Simulation summary

thermally activated ALD of PtSi using Pt(CH3)2(CO)2/Si3H8 cycles on PtSi(011) terminated by silicon (cell edges b < a < c) (doses: 10 Pa for 2 s then 100 Pa for 10 s, with 5 s purges) was studied in a mean-field microkinetic model on RPBE//rev-vdW-DF2 (worse than guessing on published processes) (remark: this model missed its lab check; growth from the precursor alone may be false; the model has no sink for the precursor's carbon, so any that stays limits growth; saturation is unsure, as dense layers rebuild the surface; no growth of PtSi, with solid C favoured; that may be false, as this functional puts deposition too far uphill), where its net Pt loading per cycle at T = 100 °C equals 0.00 atoms/nm², its net Si loading per cycle at T = 100 °C equals 0.00 atoms/nm², its net Pt loading per cycle at T = 200 °C equals 0.00 atoms/nm² and its net Si loading per cycle at T = 200 °C equals 0.00 atoms/nm².